Within a learned potential (on structures that it relaxed and DFT didn't), cubic sodium tetraselenoantimonate (I-43m) (ion: Na, by: vacancy, directions: 1) is found to have a vacancy-mediated Na migration barrier (MLIP) of 0.06 eV. Within a learned potential (on structures that it relaxed and DFT didn't), Na2CdS2 (Pbcn) (ion: Na, by: vacancy, directions: 1) is found to have a vacancy-mediated Na migration barrier (MLIP) of 0.03 eV. NaRhGeO4 (P4122) (ion: Na, by: vacancy, directions: 1) was studied in a learned potential (on structures that it relaxed and DFT didn't), where its vacancy-mediated Na migration barrier (MLIP) equals 0.12 eV.